Calculated properties

Formula & Space group & Functional & Remark & Energy of mixing from Bi2P2Te3 and Bi2P2S3 in the R-3m structure [meV/atom] \\
\hline
Bi4P4Te3S3 & P2/m & GGA-PBE & doubtful: it includes the strain energy of another functional's geometry & -9.377 \\